Within r2SCAN on HSE06 geometries, the As–F complex (As_Si–F_i) in Si (charge +1, spin 1/2, about Cs symmetry, nucleus: Si with 4 Si at 2.34 to 2.35 Å, 5.59 Å from the atom with the most spin) (remark: this charge is never the stable one; probably depends on the cell's size) is found to have a net spin on the atom (in its Voronoi cell) of 0.013 electrons.